the lithium lanthanum copper silicide Li2LaCu2Si2 (R-3m) was studied in r2SCAN meta-GGA, where its r2SCAN resistivity of a square wire of width 8 nm at 300 K equals 24.0 μΩ cm.
the rubidium strontium gold antimonide RbSrAu2Sb2 (P-6m2) was studied in r2SCAN meta-GGA, where its r2SCAN resistivity of a square wire of width 8 nm at 300 K equals 33.1 μΩ cm.
Within r2SCAN meta-GGA, K2Au intermetallic (I4/mmm) is found to have a r2SCAN resistivity of a square wire of width 8 nm at 300 K of 72.1 μΩ cm.
CaAuIn2 intermetallic (Cmcm) was studied in r2SCAN meta-GGA, where its r2SCAN resistivity of a square wire of width 8 nm at 300 K equals 33.0 μΩ cm.
Pd5AgP (P4/mmm) was studied in r2SCAN meta-GGA, where its r2SCAN resistivity of a square wire of width 8 nm at 300 K equals 23.7 μΩ cm.
the strontium copper germanide SrCuGe3 (I4mm) was studied in r2SCAN meta-GGA, where its r2SCAN resistivity of a square wire of width 8 nm at 300 K equals 24.3 μΩ cm.
Within r2SCAN meta-GGA, YbYSn4 intermetallic (Amm2) is found to have a r2SCAN resistivity of a square wire of width 8 nm at 300 K of 31.2 μΩ cm.
TiTc2Si6 (I4/mmm) was studied in r2SCAN meta-GGA, where its r2SCAN resistivity of a square wire of width 8 nm at 300 K equals 61.5 μΩ cm.
LiNiSn intermetallic (P63/mmc) was studied in r2SCAN meta-GGA, where its r2SCAN resistivity of a square wire of width 8 nm at 300 K equals 20.9 μΩ cm.
LiRuAl2 intermetallic (Fm-3m) was studied in r2SCAN meta-GGA, where its r2SCAN resistivity of a square wire of width 8 nm at 300 K equals 23.5 μΩ cm.
the hafnium titanium tin boride Hf3TiSn2B4 (P3m1) was studied in r2SCAN meta-GGA, where its r2SCAN resistivity of a square wire of width 8 nm at 300 K equals 21.7 μΩ cm.
Within r2SCAN meta-GGA, Li2PdAu (P4/mmm) is found to have a r2SCAN resistivity of a square wire of width 8 nm at 300 K of 15.7 μΩ cm.
LaMgCu2 (P63/mmc) was studied in r2SCAN meta-GGA, where its r2SCAN resistivity of a square wire of width 8 nm at 300 K equals 39.1 μΩ cm.
Th2GeAs (R-3m) was studied in r2SCAN meta-GGA, where its r2SCAN resistivity of a square wire of width 8 nm at 300 K equals 45.9 μΩ cm.
Within r2SCAN meta-GGA, B2 TiOs (Pm-3m) is found to have a r2SCAN resistivity of a square wire of width 8 nm at 300 K of 28.6 μΩ cm.
Ni2ZnAl (Fm-3m) was studied in r2SCAN meta-GGA, where its r2SCAN resistivity of a square wire of width 8 nm at 300 K equals 15.7 μΩ cm.
ZrAuGa intermetallic (P-6m2) was studied in r2SCAN meta-GGA, where its r2SCAN resistivity of a square wire of width 8 nm at 300 K equals 101.4 μΩ cm.
RhPdBe2 intermetallic (Fm-3m) was studied in r2SCAN meta-GGA, where its r2SCAN resistivity of a square wire of width 8 nm at 300 K equals 17.2 μΩ cm.
Within r2SCAN meta-GGA, the strontium fluoride SrF (P4/nmm) is found to have a r2SCAN resistivity of a square wire of width 8 nm at 300 K of 20.2 μΩ cm.
CaOsAsF (P4/nmm) was studied in r2SCAN meta-GGA, where its r2SCAN resistivity of a square wire of width 8 nm at 300 K equals 39.6 μΩ cm.
Li2PtH2 (Immm) was studied in r2SCAN meta-GGA, where its r2SCAN resistivity of a square wire of width 8 nm at 300 K equals 9.9 μΩ cm.
Within r2SCAN meta-GGA, LaAuSiH (P-3m1) is found to have a r2SCAN resistivity of a square wire of width 8 nm at 300 K of 76.5 μΩ cm.
fluorite-type NbH2 (Fm-3m) was studied in r2SCAN meta-GGA, where its r2SCAN resistivity of a square wire of width 8 nm at 300 K equals 24.7 μΩ cm.
Within r2SCAN meta-GGA, the niobium cobalt phosphide NbCoP2 (P63/mmc) is found to have a r2SCAN resistivity of a square wire of width 8 nm at 300 K of 23.9 μΩ cm.
LiPdAl2 intermetallic (Fm-3m) was studied in r2SCAN meta-GGA, where its r2SCAN resistivity of a square wire of width 8 nm at 300 K equals 15.2 μΩ cm.
KCu2BeS3 (Pmm2) was studied in r2SCAN meta-GGA, where its r2SCAN resistivity of a square wire of width 8 nm at 300 K equals 68.8 μΩ cm.
the nickel beryllium hydride Ni5Be3H (P4/mmm) was studied in r2SCAN meta-GGA, where its r2SCAN resistivity of a square wire of width 8 nm at 300 K equals 18.5 μΩ cm.
the scandium platinum gold antimonide Sc2PtAuSb2 (P-4m2) was studied in r2SCAN meta-GGA, where its r2SCAN resistivity of a square wire of width 8 nm at 300 K equals 138.5 μΩ cm.
the lithium strontium palladium hydride LiSr2PdH5 (Pmmm) was studied in r2SCAN meta-GGA, where its r2SCAN resistivity of a square wire of width 8 nm at 300 K equals 49.0 μΩ cm.
Within r2SCAN meta-GGA, CaThGa4 (P6/mmm) is found to have a r2SCAN resistivity of a square wire of width 8 nm at 300 K of 68.3 μΩ cm.
L12 ScRh3 was studied in r2SCAN meta-GGA, where its r2SCAN resistivity of a square wire of width 8 nm at 300 K equals 24.8 μΩ cm.
Within r2SCAN meta-GGA, the niobium aluminum telluride Nb6AlTe (Pm-3) is found to have a r2SCAN resistivity of a square wire of width 8 nm at 300 K of 204.1 μΩ cm.